Simulation summary

BaGaAlSe4 (P4/nbm) by PET-OMat-S (machine-learned potential) → ΔH_f -1.20 eV per atom
Sr2Pd3Ge (#166) by rev-vdW-DF2 → ΔH_f -0.70 eV per atom
Al5Si (#65) by WC (remark: doubtful: it includes the strain energy of another functional's geometry) → ΔH_f 0.05 eV per atom
MgCd2ZnSe4 (Amm2) by PBEsol → ΔH_f -0.74 eV per atom
CaZnLaAg (#99) by WC (remark: doubtful: it includes the strain energy of another functional's geometry) → ΔH_f -0.26 eV per atom
NaCaAsO4 (#82) by RPA@r2SCAN → ΔH_f -2.19 eV per atom
AlLaSn (#129) by optB86b-vdW → ΔH_f -0.47 eV per atom
Sn5S2Se2Te (R3m) by optB88-vdW (remark: doubtful: it includes the strain energy of another functional's geometry) → ΔH_f -0.48 eV per atom
CdGa2Se4 (#111) by PBEsol → ΔH_f -0.57 eV per atom
ordered Mg0.5Cd0.5SiSb2 (#82) by HSE06 → ΔH_f -0.06 eV per atom
InBrI2 (#2) by r2SCAN+D3(BJ)+SOC → ΔH_f -0.96 eV per atom
Ga3AlNAs3 (#25) by MACE-MPA-0 (machine-learned potential) → ΔH_f -0.32 eV per atom
Mg2CdZnSe4 (Cm) by LDA → ΔH_f -0.91 eV per atom
WTaMo4 (#65) by r²SCAN → ΔH_f -0.10 eV per atom
InGa3AsN3 (#6) by PET-OMAD-S (machine-learned potential) → ΔH_f -0.24 eV per atom
Nb2W2CN (I-4m2) by PBEsol → ΔH_f -0.49 eV per atom
MoCuAl2 (#123) by PBEsol → ΔH_f -0.23 eV per atom
SrPd2SnP (#107) by PBEsol → ΔH_f -0.80 eV per atom
LiZnGe (#216) by HSE06 → ΔH_f 0.13 eV per atom
PbGe5Si2 (Pmm2) by BEEF-vdW (remark: doubtful: it includes the strain energy of another functional's geometry) → ΔH_f 0.16 eV per atom
Cd5HgS6 (#156) by r²SCAN → ΔH_f -0.73 eV per atom
PbHg2MgS4 (#82) by PBEsol → ΔH_f -0.51 eV per atom
alpha-AlF3 (#167) by PBEsol → ΔH_f -3.58 eV per atom; vs experimental value: formation enthalpy = -1504.1 kJ/mol (hexagonal, 298 K)
BaSrCaFeSe6 (#216) by r²SCAN → ΔH_f -1.20 eV per atom